Simulation summary

## monoclinic Sb$_4$S$_2$SeTe$_3$ (Cm), free-standing 2D crystal, 2-layer-thick film
HISS+SOC results
remark: doubtful
ionization energy: 6.23 eV

## orthorhombic indium gallium antimonide In$_7$GaSb$_8$ (Pmm2), V$_\text{In}^{0}$ (site 1 of 5), 32-atom simulation cell, with respect to the elemental phases
DFT-r2SCAN results
remark: doubtful
defect formation energy: 2.71 eV

## hexagonal Lu-Tl compound Lu$_5$Tl$_3$ (P6$_3$/mcm), O$_\text{i}^{0}$, 32-atom supercell, Tl-rich conditions
DFT-PBEsol results
defect formation energy: -5.68 eV

## W2MoS5Te (P3m1), neutral Mo vacancy, 36-atom cell
DFT (LDA) results
remark: doubtful: the moment doesn't fit the electron count, so bands are partly filled on this k-mesh
net spin moment of the cell: 1.757 μB
largest spin moment on one atom: 0.245 μB

## Ba2TeH2 (I4/mmm), (101) surface, 12.4 Å film
HISS+SOC results
computed smallest direct gap: 2.329 eV

## In2AlPSb2 (I-4m2), (100) surface, 4.4 Å film
DFT-PBEsol results
surface energy: 0.47 J/m2

## PtB (P-3m1), (10-10) surface, 15.9 Å film
r2SCAN+SOC results
surface energy: 1.62 J/m2

## tetragonal rubidium strontium tin telluride Rb$_2$SrSnTe$_4$(001) (I$\bar{4}$2m), film thickness 8.0 Å
DFT-PBEsol results
surface energy: 0.45 J/m2

## monoclinic ReTl$_2$Cl$_2$Br$_4$(001) (C2/m), film thickness 11.8 Å
DFT-r2SCAN results
remark: not the ground state
surface energy: 0.07 J/m2

## monoclinic Al$_4$CdSb$_2$As$_2$Se (Pm)
B1WC results
remark: doubtful: it includes the strain energy of another functional's geometry
energy of mixing from CdAl4As4Se and CdAl4Sb4Se in the R3m structure: 22.74 meV/atom

## MgCdI4 (P2/m), sheet, 1 layer
HSE06+D3 results
computed band gap: 3.31 eV

## tetragonal Y-Sc compound Y$_4$Sc$_3$(100) (I4/mmm), film thickness 8.5 Å
DFT-PBEsol results
computed band gap: 0.00 eV